| formula | case | theory | remark | distance from the vacancy to the nearest Zn atom [Å] | distance of the 2nd to 4th closest Zn atoms from the vacancy site [Å] |
|---|---|---|---|---|---|
| B4 ZnO | oxygen vacancies, electrically neutral | hybrid DFT (HSE06) | a lower structure may have been missed; this charge state may not be the stable one | 1.79 | 1.82 |